Simulation summary

r2SCAN+rVV10 gives the band of the O-H stretch of weakly hydrogen-bonded OH bonded to Si (4 modes per cell) at the reacting site before the step O-MoOCl3* + H → O-MoOCl2* + HCl (earlier: MoOCl4 binds at O-H and loses Cl as HCl) on α-cristobalite SiO2(101) with a single-silanol density of 4.9 nm⁻² (slab model with a cell area of 1.6 nm²) a mean internuclear distance r of the bonds taking part in the stretch of 0.964 Å, a longitudinal Cartesian force constant between the bonded atoms of 48.7 eV/Å² and a hydrogen-bond H···acceptor distance (Cl or O acceptor) of 2.54 Å.